fault into which the 1/2[1 -1 1] APB on (2 3 1) relaxes in CsCl-type OsAl (final fault vector about [0.65 -0.62 0.57])
functional: PBEsol + Landauer transport
remark: the same calculation in r2SCAN missed its lab check on pure metals' clean boundaries; it slid to another displacement vector as it relaxed
area-specific resistance: 1.30 fΩ m²
R̄: 64.2 %
Landauer conductance per unit area: 0.4945 ×10¹⁵ S/m²

(50-53) TB in TaN (WC structure)
functional: LAK + Landauer transport
remark: the same calculation in r2SCAN missed its lab check on pure metals' clean boundaries; a lower structure may exist; sensitive to the cell, as the crystal has few channels
area-specific resistance: 116 fΩ m²
R̄: 75.8 %
Landauer conductance per unit area: 0.006550 ×10¹⁵ S/m²

fcc Ag(111) / bcc W(110) junction, bottom layer first, 14 lower to 15 upper surface cells, strain at most 1.6%, close-packed rows parallel
functional: PBEsol + Landauer transport
remark: the same calculation in r2SCAN missed its lab check; an idealized interface
area-specific resistance: 3.17 fΩ m²
electron reflection coefficient R (mean), bottom Ag side incidence: 73.1 %
R̄ (incident from top W): 74.2 %
Landauer conductance per unit area: 0.2320 ×10¹⁵ S/m²

(111) fcc Al/(001) B20 CoSi heterojunction, sequence from the lowest layer up, 15:5 near-coincidence of surface cells, strains within 3%, 3° rotation between one crystal's close-packed rows and the next's
functional: r²SCAN + Landauer transport
remark: this method missed its lab check on sharp joins of pure metals; an idealized interface; sensitive to the cell, as the crystal has few channels
area-specific resistance: 19.4 fΩ m²
electron reflection coefficient R (mean), bottom Al side incidence: 97.4 %
mean R for electrons entering the interface from the upper CoSi: 49.2 %
Landauer conductance per unit area: 0.03777 ×10¹⁵ S/m²

hcp Hf (11-26)[1-100] symmetric tilt boundary
functional: LAK + Landauer transport
remark: the same calculation in r2SCAN missed its lab check; a lower structure may exist
area-specific resistance: 1.69 fΩ m²
R̄: 48.1 %
Landauer conductance per unit area: 0.2843 ×10¹⁵ S/m²

(338) symmetric tilt boundary with tilt axis [1-10] in C11b WSi₂
functional: LAK + Landauer transport
remark: the same calculation in r2SCAN missed its lab check on pure metals' clean boundaries; a lower structure may exist; sensitive to the cell, as the crystal has few channels
area-specific resistance: 20.6 fΩ m²
R̄: 74.9 %
Landauer conductance per unit area: 0.03633 ×10¹⁵ S/m²

hcp Zr (10-16)[1-210] symmetric tilt boundary
functional: PBEsol + Landauer transport
remark: the same calculation in r2SCAN missed its lab check; the boundary changed form in its last relaxation
area-specific resistance: 2.46 fΩ m²
R̄: 61.1 %
Landauer conductance per unit area: 0.2483 ×10¹⁵ S/m²